| crystal | symmetry | case | functional | result |
|---|---|---|---|---|
| Mg2Ti3Fe2 | I4/mmm | - | DFT (r2SCAN) | enthalpy of formation -0.1 eV/atom |
| TiV2MoO10 | P21 | - | r²SCAN+U | mass per unit volume 3.15 g/cm3; ΔE vs. competing phases 14 meV per atom |
| AlTiPN4 | R3 | start: r²SCAN | GW (G₀W₀@r²SCAN) | theoretical bandgap energy 3.6 eV |
| Ag3CrF6 | C2/c | - | hybrid DFT (HSE06) | theoretical minimum direct band gap 3.08 eV |